Within B3LYP-D4/C-PCM with no outer waters, aqueous [PtCl2(OH)2]²⁻ (square planar, singlet) is found to have a bond length from Pt to Cl of 2.367 Å and a bond length from Pt to hydroxide of 2.037 Å.